Calculations on AlS in P63/mmc (orbitals: Al S) with the single-layer tool (HSE06, on r2SCAN+D3's structure) yield a HSE06 band gap of the free-standing monolayer of 2.82 eV. With the single-layer tool (HSE06, on r2SCAN+rVV10's structure), we obtain for BiSb3Te3S3 in Cm a HSE06 band gap of the free-standing monolayer of 1.29 eV. With the single-layer tool (HSE06, on r2SCAN+rVV10's structure), we obtain for ScSb3Te6 in R-3m a HSE06 band gap of the free-standing monolayer of 1.14 eV. Calculations on As2Te2S in R-3m with HSE yield a HSE06 band gap of the free-standing monolayer of 1.40 eV. Calculations on Sn2As2Te5 in P-3m1 with HSE yield a HSE06 band gap of the free-standing monolayer of 0.45 eV.